{"formula": "trigonal CSeTa2Te", "sg": "P3m1", "case": "ultrathin sheet, layer count 1", "xc": "r2SCAN+D3(BJ)", "density of states within about 0.2 eV of the Fermi energy [states/eV per atom]": 0.186}